compound, symmetry, method, remark, bulk/shear modulus ratio, longitudinal acoustic velocity [km/s], shear-wave speed cs [km/s], mean acoustic wave velocity [km/s], Debye temperature [K], minimum lattice contribution to the thermal conductivity [W/(m K)]
FeGeMn, Pnma, r²SCAN, "metallic, and in good metals electrons carry most of the heat", 2.33, 4.71, 2.46, 2.75, 349, 0.97
CaO₁₂Sn₄Zn₃, Im3̄, r²SCAN, -, 2.27, 6.89, 3.63, 4.06, 535, 1.5